{"formula": "polar orthorhombic (Pca21) Hf0.5Zr0.5O2 with Mn on 6.25% of the cation sites and compensating vacancies on 3.12% of the O sites", "case": "cell and ions relaxed to zero stress, single Hf15Zr15Mn2O62 SQS cell", "xc": "r2SCAN+rVV10", "remark": "not checked against measurements", "lattice parameter a [angstrom]": 5.239, "b-axis lattice parameter [angstrom]": 5.033, "unit-cell parameter c [angstrom]": 5.090}
{"formula": "clean (100) surface of TiN", "case": "reaction [C2H6N]* + Mo(C6H6)2 → [C2H6N]Mo(C6H6)* + C6H6 at a full inhibitor layer of bis(dimethylamino)dimethylsilane (bound by SiMe2(NMe2)2 → SiC4H12N* + C2H6N*; 1.1 per nm²), lateral cell area: 1.78 nm²", "xc": "r2SCAN+rVV10", "remark": "not checked against measurements; from a constrained structure, not a true saddle; its electronic state is in doubt; the true top may be higher", "surface reaction barrier starting from the adsorbed state [eV]": 2.09}
{"formula": "cassiterite (SnO2)", "case": "selenium substituting for oxygen", "xc": "DD-RSH-CAM", "remark": "this charge state isn't settled", "shortest Se–O bond length, q = +6 [angstrom]": 1.68, "selenium displacement from the lattice site in the +6 charge state [angstrom]": 1.69, "shortest Se–O bond length, q = +4 [angstrom]": 1.72, "selenium displacement from the lattice site in the +4 charge state [angstrom]": 1.64, "shortest Se–Sn bond length, q = 0 [angstrom]": 2.38, "selenium displacement from the lattice site in the 0 charge state [angstrom]": 0.57}
{"formula": "gas-phase reaction Y(NEtMe)3 + NH3 → Y(NH2)(NEtMe)2 + HNEtMe", "xc": "r2SCAN-D4//PBE0-D3(BJ)", "remark": "not checked against measurements; the saddle lies below the separated products; the reactants first form a complex; the barrier from the reactants' complex may be much higher", "single-step enthalpy barrier at 298 K from separated reactants [kJ mol⁻¹]": -65.2}
{"formula": "unpassivated surface of amorphous InGaZnO4", "case": "etch step PF3(g) → F (on 1 In and 1 Zn) + PF2 (on 1 O) (PF3 breaking its P-F bond), periodic slab with a lateral area of 1.16 nm²", "xc": "r2SCAN+rVV10", "remark": "not checked against measurements; one patch of a glass that a learned potential made", "energy change on adsorption of the intact reactant (negative if bound) [eV]": -0.74, "ΔE (separated reactants → product) [eV]": -1.51}
{"formula": "reaction SiCl2(CO)(g) → SiCl2(g) + CO(g)", "xc": "B2GP-PLYP-D3(BJ)//ωB97X-D3(BJ)", "remark": "not checked against measurements", "BDE at 0 K [eV]": 0.07}
{"formula": "amorphous In-Ga-Zn oxide (In:Ga:Zn = 1:1:4)", "case": "Zn atom (neighbours O at 1.93, 2.01 and 2.02 Å; H at 1.68 and 1.99 Å; nearest metal Zn at 2.65 Å; 1.68 Å from the defect) at an O vacancy holding two H (charge +1; as two H on metals; the missing O was bonded to 1 In and 3 Zn; nearest metals Zn at 1.8 Å, Zn at 1.9 Å, Zn at 2.1 Å, In at 2.6 Å and Ga at 3.2 Å)", "xc": "HSE06 on r2SCAN geometries", "remark": "a learned potential made the glass; this form is never the stable one in HSE06", "local s spin magnetization inside the PAW sphere [electrons]": -0.001, "l = 1 projected spin population in the atom's PAW augmentation sphere [electrons]": 0.013, "atomic d spin population ρd within the PAW radius [electrons]": 0.043}
{"formula": "pyridine adsorbed on hydroxylated monoclinic ZrO2(-111), with 4.5 bridging OH per nm²", "case": "not dissociated, surface concentration 0.75E14 cm-2", "xc": "ωB97M-V//r2SCAN+rVV10", "remark": "not checked against measurements", "adsorption energy E_ads (negative = exothermic) [eV]": -1.26}
{"formula": "cubic Laves phase MgCu2", "case": "r2SCAN-relaxed structure", "xc": "LAK + Boltzmann transport with a constant mean free path", "remark": "the same calculation in r2SCAN missed its lab check", "weak-field ordinary Hall coefficient at 295 K [×10⁻¹⁰ m³/C]": -1.59}
{"formula": "cubic diamond (C)", "case": "niobium substitutional, charge +1, atom: C with 3 C at 1.53 Å and 1 Nb at 2.11 Å, 2.1 Å from the defect", "xc": "r2SCAN ΔSCF", "remark": "such values missed their lab check", "C 1s core-level shift (CLS) referenced to the ideal bulk crystal [eV]": -0.89, "initial-state C 1s binding-energy shift with respect to the pristine crystal [eV]": -0.61, "final-state contribution to the C 1s core-level shift relative to the perfect crystal [eV]": -0.28}
{"formula": "bare Ir(111)", "case": "C atom (bonded to 3 H and Pt; C-Pt 2.05 Å) of intact adsorbed Pt(MeCp)Me3, coverage 0.98 per nm²", "xc": "PBEsol ΔSCF on r2SCAN+rVV10 geometries", "remark": "its lab check passed, but had no case like this; a charge-transfer final state, so the main line may lie higher", "C 1s BE (vs. EF, one-point calibration to experiment) [eV]": 284.05}
{"formula": "gas-phase reaction BMe2(OtBu) → BMe2(OH) + Me2C=CH2", "xc": "transition-state theory on PBE0-D3(BJ)", "remark": "not checked against measurements", "log10 k∞ (s⁻¹) at 200 °C": -10.2, "log10 k∞ (s⁻¹) at 300 °C": -5.9, "log10 k∞ (s⁻¹) at 400 °C": -2.9}
{"formula": "NaTl-type LiZn", "case": "monocrystalline with (110) top facet, current flow in the plane of that facet and normal to [1-10], zero surface specularity", "xc": "r2SCAN + a Boltzmann size-effect model", "remark": "not checked against measurements; its bulk resistivity comes from a calculation that missed its lab check", "resistivity at 295 K for a film thickness of 5 nm [μΩ·cm]": 14.2, "resistivity at 295 K for a film thickness of 10 nm [μΩ·cm]": 11.0, "resistivity at 295 K for a film thickness of 20 nm [μΩ·cm]": 9.16}
{"formula": "surface-hydroxylated alpha-Al2O3(0001) with bridged OH groups at an areal density of 15.3 nm⁻²", "case": "ordered monolayer of the silanetriol C18H40O3Si (O-H* + R-Si(OH)3 → O-Si(OH)2R* + H2O, R = octadecyl)", "xc": "optB88-vdW on rev-vdW-DF2 geometries", "remark": "this kind of calculation missed its lab check; the silanes aren't cross-linked", "packing density with the lower energy per molecule (3.41 vs. 5.11) [molecules/nm²]": 3.41}
{"formula": "zinc-blende AlAs", "case": "cobalt substituting for aluminum, net charge: -1, number of unpaired electrons: 3", "xc": "DFT-r2SCAN", "distance of the cobalt atom from its nominal lattice position [angstrom]": 0.00}
{"formula": "slab model of the orthorhombic Pca21 HfO2 (101) surface (free-standing, 8 cation layers)", "case": "1×2 slab, polar c axis, OH⁻ and H⁺ adsorbed on the positive and negative faces respectively, 3 of each per 73 Å² cell", "xc": "r2SCAN+rVV10", "remark": "not checked against measurements; includes the effect of the field from its faces' net charge", "excess normal force per unit width per face along the 5.01 Å cell edge (positive in tension) [N/m]": 0.73, "excess stress per surface transverse to the 5.01 Å cell edge (positive values tensile) [N/m]": 6.16, "magnitude of the excess stress σxy per face (x along the 5.01 Å cell edge) [N/m]": 0.37}
{"formula": "single F atom adsorbed on Cu(110)", "xc": "DFT-PBEsol", "remark": "the same calculation in r2SCAN+rVV10 missed its lab check on barriers", "activation energy for adatom hopping along the easiest direction [eV]": 0.387}
{"formula": "parallel bilayer of BN midway between Ab Bc and Ab Ca stacking", "case": "under +2% biaxial strain, stacking listed bottom to top, anions in uppercase", "xc": "r2SCAN+rVV10", "remark": "not checked against measurements", "energy relative to Ab Bc stacking [meV per unit cell]": 4.93, "interlayer spacing d (between the facing atomic planes) [angstrom]": 3.337}
{"formula": "F-43m phase of GaAs with Sn-for-Ga substitution at 6.25% of the Ga positions (doping level 1.4×10²¹ cm⁻³)", "case": "neutral dopants in a periodic supercell, undoped r2SCAN lattice parameters, without SOC", "xc": "LAK on r2SCAN geometries", "remark": "not checked against measurements", "scattering potential of the dopant for conduction electrons (product of cell volume and r.m.s. matrix element, wave vector change 1.11 Å⁻¹, 0.41 eV from the band edge) [eV Å³]": 46}
{"formula": "SiO2(101) (α-cristobalite, single SiOH: 4.9 nm⁻²)", "case": "N atom (in C6H19N3Sb; bonded to 2 C and Sb) of reacted Sb(NMe2)3 (turned into C6H19N3Sb (with H from the slab, on O)), surface coverage 0.61 nm⁻²", "xc": "PBEsol ΔSCF on r2SCAN+rVV10 geometries", "remark": "its lab check passed, but had no case like this; other products may be lower; less sure, as electrons probably drifted into a level that the hole pulls down", "N 1s XPS peak position on a binding-energy scale zeroed at the adsorbate-free surface's vacuum level and calibrated with one measured line [eV]": 403.48}
{"formula": "vitreous GeS2", "case": "one Ar atom, at rest in the lowest-energy site of one cell, centered 3.77 Å from the nearest atom of the pristine glass, shortest contact Ar–S 3.76 Å", "xc": "r2SCAN+rVV10", "remark": "a learned potential made the glass", "net charge on the Ar atom by Bader partitioning [e]": -0.02, "maximum displacement magnitude among the glass matrix atoms [angstrom]": 0.03, "glass strain energy [eV]": 0.00}
{"formula": "gaseous CF2CF2CFO", "xc": "ωB97M-V//ωB97X-D3(BJ)", "remark": "not checked against measurements", "adiabatic ionization energy (AIE) including structural rearrangement of the cation [eV]": 8.73}
{"formula": "gaseous MoCl2(NCMe)", "case": "name: (acetonitrile)dichloromolybdenum", "xc": "ωB97M-V without VV10//ωB97X-D3(BJ)", "remark": "not checked against measurements", "electronic contribution to the mean static polarizability [Å³]": 14.7}
{"formula": "RuHF4 adsorbed on Al-terminated RuAl(100)", "xc": "r2SCAN+rVV10//rev-vdW-DF2", "remark": "the same calculation in rev-vdW-DF2 missed its lab check", "E_f [reference phases: Ru(s), HF(g), H2(g)] [eV]": -4.87}